| crystal | space group | system | method | remark | substitutional energy [eV] |
|---|---|---|---|---|---|
| Cu3 O12 Ru4 | No. 204 | N at the O position (NO), 1/24 substitution | HSE | - | 2.21 |
| Ba5 Co5 O14 | No. 164 | S at the O position (SO) (site 1 of 3), 1/14 substitution | WC | doubtful: it includes the strain energy of another functional's geometry | 1.78 |
| Ag3Cu | P4/nmm | Zn substituting for Ag (site 3 of 3), 1 in 24 | HSE | - | -0.26 |
| Mn1 Mo1 V2 | No. 123 | Cu at the Mn position (Cu(Mn)), 1/8 substitution | GGA-PBEsol | - | 1.12 |
| Ag1 Nb1 O7 Se2 | No. 63 | Sb at the Se position (SbSe), 1/8 substitution | PET-OMat-S+D3(BJ) (machine-learned potential) | - | -0.98 |
| Ag1 Sc1 Zn2 | No. 216 | Pd at the Ag position (PdAg), 1/8 substitution | r²SCAN | - | -1.07 |
| Hf1 N2 Nb1 | No. 187 | B at the N position (BN) (next to 3 Hf and 3 Nb), 1/24 substitution | GGA-PBEsol | doubtful: two programs disagree under PBEsol | 2.22 |
| In1 Ni1 Ru1 Zr1 | No. 216 | Hf at the Zr position (HfZr), 1/8 substitution | TM | doubtful: it includes the strain energy of another functional's geometry | -0.11 |
| Ba2 Hf1 Te4 | No. 11 | vanadium at the Hf position, 1/4 substitution | MACE-MPA-0 (machine-learned potential) | - | 1.41 |
| As1 In3 Te4 Zn1 | No. 1 | Cu at the Zn position (CuZn), 1/4 substitution | r2SCAN+D3(BJ)-ATM+SOC | doubtful: it includes the strain energy of another functional's geometry | 1.22 |
| Al4 As1 Ga2 Sb5 | No. 156 | Si at the Al position (SiAl) (site 2 of 4), 1/16 substitution | r2SCAN+rVV10 | - | 1.65 |
| Al5 As6 In1 | No. 5 | Cd at the In position (CdIn), 1/4 substitution | GGA-PBEsol | doubtful | 0.92 |